Simulation summary

r2SCAN+U run on Cu3WO6 (Pa-3), temperature: 300 finished: four-phonon contribution to the total scattering rate of heat-carrying phonons at 300 K (BTE, r2SCAN+U) = 25.0 %, phonon mean free path at 50% cumulative lattice thermal conductivity at 300 K (BTE, r2SCAN+U) = 50.9 nm
r2SCAN+U run on MoO(OH) (Pmn2₁), temperature: 300 finished: four-phonon contribution to the total scattering rate of heat-carrying phonons at 300 K (BTE, r2SCAN+U) = 5.2 %, phonon mean free path at 50% cumulative lattice thermal conductivity at 300 K (BTE, r2SCAN+U) = 81.4 nm
r2SCAN+U run on Mg₁₅NiO₁₆ (R3̄m), temperature: 300 finished: four-phonon contribution to the total scattering rate of heat-carrying phonons at 300 K (BTE, r2SCAN+U) = 9.9 %, phonon mean free path at 50% cumulative lattice thermal conductivity at 300 K (BTE, r2SCAN+U) = 22.3 nm, relative increase in r²SCAN+U κ_ph at T = 300 K with isotope scattering switched off = 12.5 %
r2SCAN+U run on LaCu7O12 (Im-3) finished: four-phonon contribution to the total scattering rate of heat-carrying phonons at 300 K (BTE, r2SCAN+U) = 3.4 %
r2SCAN+U run on CrTaO₄ (P2/m), temperature: 300 finished: four-phonon contribution to the total scattering rate of heat-carrying phonons at 300 K (BTE, r2SCAN+U) = 9.0 %, phonon mean free path at 50% cumulative lattice thermal conductivity at 300 K (BTE, r2SCAN+U) = 29.5 nm
r2SCAN+U run on VF₂ (Pmn2₁), temperature: 300 finished: four-phonon contribution to the total scattering rate of heat-carrying phonons at 300 K (BTE, r2SCAN+U) = 13.0 %, phonon mean free path at 50% cumulative lattice thermal conductivity at 300 K (BTE, r2SCAN+U) = 18.1 nm
r2SCAN+U run on CuO (P4₂/m), temperature: 300 finished: four-phonon contribution to the total scattering rate of heat-carrying phonons at 300 K (BTE, r2SCAN+U) = 4.1 %, phonon mean free path at 50% cumulative lattice thermal conductivity at 300 K (BTE, r2SCAN+U) = 108.1 nm, relative increase in r²SCAN+U κ_ph at T = 300 K with isotope scattering switched off = 2.6 %